First-principles data

| crystal | space group | case | method | near-Fermi-level density of states (DOS, window half-width ≈ 0.2 eV) [states/eV per atom] |
|---|---|---|---|---|
| SrAgAl2Si | Imm2 | (100) surface, 8.4 Å film | HSE06 | 0.352 |
| RhLa2 | - | slab cut parallel to the (11-20) plane, approx. thickness 8 Å, Y instead of the outermost La | HSE06 | 0.902 |
| TaZrSi | - | slab cut parallel to the (001) plane, about 7 Å thick, orientation given in the ordered crystal's axes, with niobium in place of the outermost zirconium | mBEEF | 0.441 |
| Nb2Sn3 | Cmce | (001) surface, 7.1 Å film | HSE06 | 0.421 |
| AgCuNiSn | R-3m | (10-10) surface, 5.0 Å film | PBEsol | 0.643 |
| Ti2Ge | P4/nmm | - | HSE06 | 0.646 |
| Ga2MoNb2 | P4/mbm | (101) surface plane, slab thickness = 7.8 Å | r2SCAN | 0.537 |
| Ni2SnSe3 | P-3m1 | (0001) surface plane, slab thickness = 5.1 Å | WC | 0.647 |